DFT results

When Ti₅Mo₆Cu [No. 71] is calculated with EAM (force field), the Hill-averaged shear modulus G_H is 84.90 GPa, the VRH Young's modulus is 218.7 GPa, the ν_VRH is 0.288, the v_L (polycrystal) is 6.136 km s⁻¹, the isotropic aggregate V_S is 3.347 km s⁻¹ and the θ_D from elastic constants is 440.7 K.
We ran MACE-MPA-0 (machine-learned potential) on CrCo₄Ga₃ [No. 47] and found that its Hill-averaged shear modulus G_H is 71.08 GPa, its VRH Young's modulus is 187.9 GPa, its ν_VRH is 0.322, its v_L (polycrystal) is 5.610 km s⁻¹, its isotropic aggregate V_S is 2.876 km s⁻¹ and its θ_D from elastic constants is 418.9 K.
We ran DFT (r2SCAN) on LaGaB₂O₆ [No. 148] and found that its Hill-averaged shear modulus G_H is 56.55 GPa, its VRH Young's modulus is 151.9 GPa, its elastic constant C11 is 312.2 GPa, its elastic constant C12 is 134.6 GPa and its elastic constant C13 is 112.9 GPa.
When Ta₂RuCo [No. 123] is calculated with SevenNet-l3i5 (machine-learned potential), the Hill-averaged shear modulus G_H is 25.46 GPa, the VRH Young's modulus is 73.91 GPa, the ν_VRH is 0.451, the v_L (polycrystal) is 4.476 km s⁻¹, the isotropic aggregate V_S is 1.332 km s⁻¹ and the θ_D from elastic constants is 182.9 K.
We ran PET-OMat-S (machine-learned potential) on TaNi6Si [P4/mmm] and found that its Hill-averaged shear modulus G_H is 91.80 GPa, its VRH Young's modulus is 241.7 GPa, its elastic constant C11 is 312.8 GPa, its elastic constant C12 is 170.0 GPa, its elastic constant C13 is 178.6 GPa and its elastic constant C33 is 294.1 GPa.
We ran MACE-MPA-0 (machine-learned potential) on SrPtGe2 [R-3m] and found that its Hill-averaged shear modulus G_H is 23.75 GPa, its VRH Young's modulus is 63.80 GPa, its elastic constant C11 is 142.7 GPa, its elastic constant C12 is 76.80 GPa, its elastic constant C13 is 33.01 GPa and its elastic constant C33 is 82.04 GPa.
We ran PET-OMat-S (machine-learned potential) on HfNbV₂N₄ [No. 123] and found that its Hill-averaged shear modulus G_H is 139.6 GPa, its VRH Young's modulus is 355.9 GPa, its elastic constant C11 is 449.7 GPa, its elastic constant C12 is 233.7 GPa, its elastic constant C13 is 107.1 GPa and its elastic constant C33 is 572.2 GPa.
We ran PET-OMat-S (machine-learned potential) on Ti₂FeIr₂PdZn₂ [No. 115] and found that its Hill-averaged shear modulus G_H is 75.20 GPa, its VRH Young's modulus is 199.5 GPa, its elastic constant C11 is 306.1 GPa, its elastic constant C12 is 105.9 GPa, its elastic constant C13 is 166.1 GPa and its elastic constant C33 is 234.5 GPa.
When MnRhCoGe [No. 216] is calculated with PET-OMat-S (machine-learned potential), the Hill-averaged shear modulus G_H is 65.52 GPa, the VRH Young's modulus is 175.3 GPa, the elastic constant C11 is 231.6 GPa, the elastic constant C12 is 155.1 GPa, the elastic constant C44 is 93.93 GPa and the ν_VRH is 0.338.
We ran PET-OMAD-S (machine-learned potential) on In₄Al₃As₄Sb₃ [No. 160] and found that its Hill-averaged shear modulus G_H is 23.26 GPa, its VRH Young's modulus is 60.60 GPa, its elastic constant C11 is 84.65 GPa, its elastic constant C12 is 33.68 GPa, its elastic constant C13 is 31.62 GPa and its elastic constant C33 is 98.36 GPa.
We ran MACE-MPA-0 (machine-learned potential) on Hf5Mn4Cu [P4/mmm] and found that its Hill-averaged shear modulus G_H is 70.02 GPa, its VRH Young's modulus is 176.5 GPa, its elastic constant C11 is 227.6 GPa, its elastic constant C12 is 67.12 GPa, its elastic constant C13 is 77.76 GPa and its elastic constant C33 is 204.6 GPa.
When TiMnFe₂Ir₂Al₂ [No. 42] is calculated with PET-OMat-S (machine-learned potential), the Hill-averaged shear modulus G_H is 105.4 GPa, the VRH Young's modulus is 268.6 GPa, the maximum zone-centre phonon frequency ω_max of the modelled cell is 386.3 cm-1, the ΔE relative to the P-4m2 ordered structure (100% unlike pairs) is 33.59 meV atom⁻¹, the ν_VRH is 0.274 and the v_L (polycrystal) is 5.700 km s⁻¹.
We ran DFT (LDA) on Pb₃AsClBr₂ [No. 123] (remark: doubtful: differences from other cells or methods may come from unequal k-meshes, smearings or other settings) and found that its Hill-averaged shear modulus G_H is 20.45 GPa, its VRH Young's modulus is 53.25 GPa, its elastic constant C11 is 116.9 GPa, its elastic constant C12 is 10.69 GPa, its elastic constant C13 is 7.85 GPa and its elastic constant C33 is 117.2 GPa.
We ran PET-OMat-S (machine-learned potential) on BaLa₅S₈ [No. 82] and found that its Hill-averaged shear modulus G_H is 30.64 GPa, its VRH Young's modulus is 79.41 GPa, its elastic constant C11 is 115.3 GPa, its elastic constant C12 is 38.45 GPa, its elastic constant C13 is 38.12 GPa and its elastic constant C33 is 123.4 GPa.
When Na4CaBi2 [R-3m] is calculated with PET-MAD-S 1.6 (machine-learned potential), the Hill-averaged shear modulus G_H is 13.31 GPa, the VRH Young's modulus is 33.44 GPa, the ν_VRH is 0.256, the v_L (polycrystal) is 3.057 km s⁻¹, the isotropic aggregate V_S is 1.750 km s⁻¹ and the θ_D from elastic constants is 186.2 K.
When Co₇Ni₃ [No. 12] is calculated with SevenNet-l3i5 (machine-learned potential), the Hill-averaged shear modulus G_H is 91.30 GPa, the VRH Young's modulus is 234.9 GPa, the ν_VRH is 0.287, the v_L (polycrystal) is 5.810 km s⁻¹, the isotropic aggregate V_S is 3.177 km s⁻¹ and the θ_D from elastic constants is 477.1 K.
When Co₄CuAl₃ [No. 166] is calculated with SevenNet-l3i5 (machine-learned potential), the Hill-averaged shear modulus G_H is 83.29 GPa, the VRH Young's modulus is 219.1 GPa, the elastic constant C11 is 347.5 GPa, the elastic constant C12 is 146.2 GPa, the elastic constant C13 is 109.3 GPa and the elastic constant C33 is 355.5 GPa.
We ran MACE-MPA-0 (machine-learned potential) on AuPt₅ [No. 12] (at 16 GPa) and found that its Hill-averaged shear modulus G_H is 68.71 GPa, its VRH Young's modulus is 191.8 GPa, its ν_VRH is 0.396, its v_L (polycrystal) is 4.303 km s⁻¹, its isotropic aggregate V_S is 1.788 km s⁻¹ and its θ_D from elastic constants is 243.7 K.
We ran PET-MAD-S 1.6 (machine-learned potential) on LiScRhPt [No. 216] (on the lattice of MgScRhPt) and found that its Hill-averaged shear modulus G_H is 35.14 GPa, its VRH Young's modulus is 92.91 GPa, its elastic constant C11 is 117.4 GPa, its elastic constant C12 is 71.80 GPa, its elastic constant C44 is 46.99 GPa and its ν_VRH is 0.322.
When zirconium orthogermanate (ZrGeO₄) [No. 119] is calculated with DFT (r2SCAN), the Hill-averaged shear modulus G_H is 58.99 GPa, the VRH Young's modulus is 160.3 GPa, the elastic constant C11 is 317.5 GPa, the elastic constant C12 is 109.3 GPa and the elastic constant C13 is 143.8 GPa.
When YO [Fm-3m] is calculated with PET-OMat-S (machine-learned potential), the Hill-averaged shear modulus G_H is 83.34 GPa, the VRH Young's modulus is 204.2 GPa, the elastic constant C11 is 285.3 GPa, the elastic constant C12 is 42.90 GPa, the elastic constant C44 is 64.60 GPa and the ν_VRH is 0.225.
When Y2Zn2In [P4/mbm] is calculated with PET-OMAD-S (machine-learned potential), the Hill-averaged shear modulus G_H is 35.91 GPa, the VRH Young's modulus is 91.10 GPa, the elastic constant C11 is 110.4 GPa, the elastic constant C12 is 32.61 GPa, the elastic constant C13 is 53.83 GPa and the elastic constant C33 is 88.83 GPa.
When ditantalum silicide (Ta₂Si) [No. 139] is calculated with PET-OMat-S (machine-learned potential), the Hill-averaged shear modulus G_H is 79.64 GPa, the VRH Young's modulus is 209.7 GPa, the elastic constant C11 is 272.2 GPa, the elastic constant C12 is 153.4 GPa, the elastic constant C13 is 133.5 GPa and the elastic constant C33 is 335.4 GPa.
When Hf2TaMn3 [R-3m] is calculated with MACE-MPA-0 (machine-learned potential), the Hill-averaged shear modulus G_H is 67.01 GPa, the VRH Young's modulus is 180.4 GPa, the elastic constant C11 is 293.6 GPa, the elastic constant C12 is 124.9 GPa, the elastic constant C13 is 146.7 GPa and the elastic constant C33 is 346.4 GPa.
We ran MEAM (force field) on CoFe₄Ni₃ [No. 5] and found that its Hill-averaged shear modulus G_H is 63.80 GPa, its VRH Young's modulus is 171.3 GPa, its ν_VRH is 0.343, its v_L (polycrystal) is 5.676 km s⁻¹, its isotropic aggregate V_S is 2.776 km s⁻¹ and its θ_D from elastic constants is 411.4 K.
When LuCu₆Se₈ [No. 225] is calculated with SevenNet-l3i5 (machine-learned potential), the Hill-averaged shear modulus G_H is 5.33 GPa, the VRH Young's modulus is 15.42 GPa, the elastic constant C11 is 56.71 GPa, the elastic constant C12 is 45.38 GPa, the elastic constant C44 is 5.11 GPa and the ν_VRH is 0.448.
We ran DFT (PBEsol) on barium titanium trisulfide (BaTiS₃) [No. 99] and found that its Hill-averaged shear modulus G_H is 37.07 GPa, its VRH Young's modulus is 94.54 GPa, its elastic constant C11 is 139.1 GPa, its elastic constant C12 is 51.54 GPa, its elastic constant C13 is 46.35 GPa and its elastic constant C33 is 84.58 GPa.
When Rh₃Pd₂ [No. 166] is calculated with SevenNet-l3i5 (machine-learned potential), the Hill-averaged shear modulus G_H is 71.72 GPa, the VRH Young's modulus is 192.7 GPa, the elastic constant C11 is 339.6 GPa, the elastic constant C12 is 161.1 GPa, the elastic constant C13 is 128.9 GPa and the elastic constant C33 is 329.9 GPa.
When CsGeO₆Br [No. 149] (on the lattice of CsGeO6I) is calculated with DFT (PBEsol), the Hill-averaged shear modulus G_H is 26.96 GPa, the VRH Young's modulus is 67.29 GPa, the elastic constant C11 is 138.6 GPa, the elastic constant C12 is 48.55 GPa, the elastic constant C13 is 8.95 GPa and the elastic constant C33 is 52.53 GPa.
We ran r2SCAN+D3(BJ) on C₁₆H₂₂Br₆F₂As₂Sn [No. 2] and found that its Hill-averaged shear modulus G_H is 3.14 GPa, its VRH Young's modulus is 8.42 GPa and its ν_VRH is 0.342.
We ran PET-OMAD-S (machine-learned potential) on Ba₂AlO₄ [No. 139] and found that its Hill-averaged shear modulus G_H is 46.53 GPa, its VRH Young's modulus is 121.1 GPa, its elastic constant C11 is 156.1 GPa, its elastic constant C12 is 78.69 GPa, its elastic constant C13 is 70.31 GPa and its elastic constant C33 is 161.1 GPa.
When CsZnIrCl₆ [No. 149] is calculated with SevenNet-l3i5+D3(BJ) (machine-learned potential), the Hill-averaged shear modulus G_H is 7.66 GPa, the VRH Young's modulus is 20.79 GPa, the elastic constant C11 is 43.56 GPa, the elastic constant C12 is 20.90 GPa, the elastic constant C13 is 16.33 GPa and the elastic constant C33 is 30.33 GPa.